Simulation summary

[PBEsol] CaGe2 [P63mc], r2SCAN structure: resistivity–mean free path product for transport along a, constant-λ approximation = 66.6 ×10⁻¹⁶ Ω m², (ρ₀λ)_c, constant mean free path = 92.7 ×10⁻¹⁶ Ω m², ρλ product (constant mean free path, from the direction-averaged conductivity) = 73.5 ×10⁻¹⁶ Ω m²